## Y3Fe4CmO12 in Pm, monoclinic
DFT-HSE06 results
calculated bandgap: 3.64 eV

## Ti3Ni7As4 in C2/m, monoclinic
DFT-HSE06 results
calculated bandgap: 0.00 eV

## Sr2BN2I in P21/m
DFT-HSE06 results
calculated bandgap: 3.64 eV

## RbInPu2Br8 in P2/m, monoclinic
DFT-HSE06 results
calculated bandgap: 2.58 eV

## C8H9BrN2O in P21, monoclinic
DFT-HSE06 results
calculated bandgap: 4.67 eV

## Sc2CoGa in Fm-3m, cubic
DFT-r2SCAN results
calculated bandgap: 0.00 eV

## ScTa2Ru in Immm, orthorhombic
DFT-r2SCAN results
calculated bandgap: 0.00 eV

## Ca2MnNbO6 in P21/c, monoclinic
DFT-HSE06 results
calculated bandgap: 1.72 eV